First-principles data

We ran rev-vdW-DF2 on the reaction Sc(cyclo[CCHCHCHCH])(Cp)* → Sc(Cp)* + cyclo[CCHCHCHCH]* on Al/Sc-terminated Al3Sc(111) (remark: DFT didn't follow the whole path) and found that its transition-state Sc–C bond length for the bond being broken is 3.39 Å, its modulus of the imaginary harmonic frequency of the transition structure on a rigid slab is 86 cm⁻¹, its transition-state net Bader charge of the adsorbate is -0.69 e and its ZPVE correction to the forward barrier height is -0.01 eV.